Calculated properties

When BeZn3Se4 [Pm, No. 6] (under biaxial strain of +1.6% in the (010) plane) is calculated with r²SCAN, the minimum optical phonon frequency ω_min at the Γ point (imaginary modes negative) is 59.36 cm⁻¹, the average electronic part of the relative permittivity is 6.127 and the mean long-wavelength refractive index is 2.475.